Simulation summary

| crystal | symmetry | case | method | remark | result |
|---|---|---|---|---|---|
| WSiGe | Pmmn, no. 59 | (010) face, thickness t = 4.0 Å | PBE | - | density of states within about 0.2 eV of the Fermi level 1.129 states/eV per atom |
| CoCu2 | I4/mmm | - | PBE | - | density of states within about 0.2 eV of the Fermi level 0.790 states/eV per atom; mean Fermi velocity 3.685 10⁵ m/s; spin polarisation near the Fermi level -62.25 %; largest spin moment on one atom 1.690 μB |
| Li4Mg2AuGa intermetallic | R3m, no. 160 | (11-20) face, thickness t = 11.5 Å | RPBE+D3 | doubtful | density of states within about 0.2 eV of the Fermi level 0.380 states/eV per atom |
| gallium tantalum telluride GaTaTe4 | P2/m, no. 10 | freestanding sheet, thickness of 2 layers | LDA | - | density of states within about 0.2 eV of the Fermi level 0.428 states/eV per atom |